compound, case, theory, remark, "ΔE_seg, most stable site, referenced to the like site in bulk CuAl2 (negative for binding) [eV]"
Ni substituting for Cu at the Σ5 (310)[001] symmetric tilt grain boundary in θ-CuAl2, 1.1 solute atoms per nm², RPBE, not checked against measurements; may include another fault beside the boundary, -0.05